PBEsol run on ordered Hf0.5Zr0.5W0.5Mo1.5 [R3m] finished: lattice constant a = 5.305 Å, lattice constant c = 13.10 Å